First-principles data

wurtzite aluminium nitride (P63mc), native N interstitial adjacent to Sc incorporated on the Al sublattice, charge +1, spin 1, about Cs symmetry, nucleus: Al with 4 N at 1.84 to 1.91 Å, 2.6 Å from the atom with the most spin, mean of 2 alike by HSE06 (remark: the isotropic part lacks core polarization) => ²⁷Al isotropic hyperfine coupling constant 26.8 MHz, b(²⁷Al) = (A_∥ − A_iso)/2 4.57 MHz
α-Al2O3 (R-3c), Tc on Al's site, charge +2, spin 1, about C1 symmetry, nucleus: Al with 6 O at 1.81 to 2.04 Å, 2.89 Å from the atom with the most spin by PBEsol on HSE06 geometries (remark: the isotropic part lacks core polarization) => ²⁷Al isotropic hyperfine coupling constant 10.8 MHz, b(²⁷Al) = (A_∥ − A_iso)/2 1.10 MHz